{"formula": "rock-salt ScN", "sg": "Fm-3m", "case": "(001) surface, 13.4 Å film", "xc": "DFT-PBEsol", "⟨d_NN⟩ [Å]": 2.191, "distance between the top and bottom atomic planes of the slab [Å]": 11.06, "shortest interatomic contact [Å]": 2.162}
{"formula": "rhombohedral LaY(10-10) slab", "sg": "R-3m, rhombohedral", "case": "5.3 Å film", "xc": "PET-OMat-S (machine-learned potential)", "surface energy σ [J/m2]": 0.83}
{"formula": "rhombohedral Ti3GaO6", "sg": "R3, rhombohedral", "xc": "DFT-PBE", "net spin moment [μB per atom]": 0.10}
{"formula": "rhombohedral ordered Lu3Al0.5Ga0.5O6", "sg": "R-3, rhombohedral", "xc": "DFT-PBE", "remark": "doubtful: it includes the strain energy of another functional's geometry", "formation energy per atom [eV per atom]": -3.25}
{"formula": "rhombohedral ordered Mg0.5Cd0.25Zn0.25O(11-20) slab", "sg": "R-3m, rhombohedral", "case": "4.6 Å film", "xc": "DFT-PBEsol", "⟨d_NN⟩ [Å]": 2.067, "distance between the top and bottom atomic planes of the slab [Å]": 3.247, "shortest interatomic contact [Å]": 2.001}
{"formula": "tetragonal ordered CdS0.5Se0.5(100) slab", "sg": "P4/nmm, tetragonal", "case": "8.0 Å film", "xc": "DFT-r2SCAN", "⟨d_NN⟩ [Å]": 2.575, "distance between the top and bottom atomic planes of the slab [Å]": 9.568, "shortest interatomic contact [Å]": 2.487}
{"formula": "triclinic CrWMo2O12", "sg": "P1, triclinic", "xc": "DFT-PBEsol", "remark": "doubtful", "effective mass of electrons [m0]": 1.28}
{"formula": "TiSi2O6", "sg": "C2", "case": "N substituting for O (site 3 of 3), 1 in 24", "xc": "DFT-r2SCAN", "total spin moment m_s of the cell [Bohr magnetons]": 1, "maximum site-projected spin moment [Bohr magnetons]": 0.546}
{"formula": "PdNi", "case": "(110)-oriented slab, about 9 Å thick ({100} on the underlying cubic axes), with Ru for the outermost Pd", "xc": "DFT-PBEsol", "mean density of states in a window of roughly ±0.2 eV centred on E_F [states/eV per atom]": 1.410, "spin polarisation near the Fermi level [%]": -27.01, "maximum site-projected spin moment [Bohr magnetons]": 1.578}
{"formula": "trigonal CdMg4ZnSe6", "sg": "P3m1, trigonal", "xc": "DFT (LDA)", "formation energy per atom [eV per atom]": -1.02}
{"formula": "tetragonal GaAl2PAs2(100) slab", "sg": "I-4m2, tetragonal", "case": "8.0 Å film", "xc": "HSE06@PBE", "computed direct gap E_g,dir [eV]": 2.303}
{"formula": "orthorhombic NiCu3(110) slab", "sg": "Pmmm, orthorhombic", "case": "4.1 Å film", "xc": "DFT-PBEsol", "workfunction [eV]": 4.98}
{"formula": "tetragonal ordered SrZr0.5Ti0.5O3(100) slab", "sg": "I4/m, tetragonal", "case": "5.6 Å film", "xc": "SevenNet-l3i5 (machine-learned potential)", "surface energy σ [J/m2]": 0.80}
{"formula": "rhombohedral ordered GaAs0.25Sb0.75", "sg": "R3m, rhombohedral", "case": "S dopant on an As site, 1 in 4", "xc": "PBE+D3(BJ)", "mean density of states in a window of roughly ±0.4 eV centred on E_F [states/eV per atom]": 0.091}
{"formula": "tetragonal PtCuAl4", "sg": "P4/mmm, tetragonal", "case": "Co dopant on a Cu site, 1 in 4", "xc": "DFT-PBEsol", "mean density of states in a window of roughly ±0.4 eV centred on E_F [states/eV per atom]": 0.402}
{"formula": "ferroelectric LiTaO3", "case": "neutral H interstitial defect, 40-atom cell, from the pure elements", "xc": "DFT-PBEsol", "ΔE_f [eV]": 1.17}
{"formula": "trigonal Si3Ge2Sn", "sg": "P3m1, trigonal", "xc": "MACE-MPA-0 (machine-learned potential)", "volume [A^3/atom]": 23.6}
{"formula": "TiRu2Cu", "sg": "P4/mmm", "case": "(110) surface, 4.3 Å film", "xc": "DFT-r2SCAN", "remark": "doubtful: it includes the strain energy of another functional's geometry", "surface energy σ [J/m2]": 2.01}
{"formula": "orthorhombic WGeSi(100) slab", "sg": "Ibam, orthorhombic", "case": "12.0 Å film", "xc": "DFT-PBEsol", "workfunction [eV]": 4.49}
{"formula": "hexagonal YGa2(11-20) slab", "sg": "P6/mmm, hexagonal", "case": "10.6 Å film", "xc": "DFT-PBE", "workfunction [eV]": 4.28}
{"formula": "BiS2", "sg": "C2/m", "case": "(001) surface, 13.2 Å film", "xc": "DFT-PBEsol", "valence band maximum below the vacuum level [eV]": 4.91}
{"formula": "TiO2", "case": "(110) film, about 10 Å thick, with Se for the outermost O", "xc": "DFT-PBEsol", "workfunction [eV]": 5.49}
{"formula": "monoclinic Be3Zn3S4Se2", "sg": "Cm, monoclinic", "xc": "SevenNet-0 (machine-learned potential)", "volume [A^3/atom]": 18.4}
{"formula": "trigonal ordered Ga0.5Al0.5N", "sg": "P3m1, trigonal", "case": "neutral Al-site vacancy, 36-atom cell, from the pure elements", "xc": "DFT-PBE", "remark": "doubtful: it includes the strain energy of another functional's geometry", "ΔE_f [eV]": 9.15}